DFT results

| formula | symmetry | theory | computed E$_g$^dir [eV] |
|---|---|---|---|
| HfZrTiSe6 | P312 | HSE06 hybrid DFT | 1.394 |